DFT results

C12H14Cl4N2Pt (P-1) by HSE → theoretical Eg 3.29 eV
Tl2NbBr2Cl4 (C2/m) by r2SCAN+rVV10 → effective mass mn* for electrons 8° away from the a axis 1.8 m0, electron effective mass along b 2.3 m0, electron effective mass at 8° from c* 2.9 m0